Calculated properties

reaction AlCpCl* → AlCl* + (Cp)* on Al/Cu-terminated θ-CuAl2(101)
functional: rev-vdW-DF2
remark: this method missed its lab check
activation barrier from the adsorbed reactant: 0.36 eV

the reaction chd* → cyclo[CH2CHCHCHCHCH]* + H* on Rh(111) precovered with 1.9 acac per nm², 1.57 nm² cell, acac: acetylacetonate, chd: 1,3-cyclohexadiene
functional: harmonic transition-state theory on optB88-vdW//rev-vdW-DF2
remark: the same calculation in rev-vdW-DF2 missed its lab check on clean surfaces' barriers; may be too fast, as any rise to the separated fragments isn't counted
log10 of the forward rate constant in s⁻¹ (200 °C): 9.5
log10 of the forward rate constant in s⁻¹ (300 °C): 10.1
log10 of the forward rate constant in s⁻¹ (400 °C): 10.6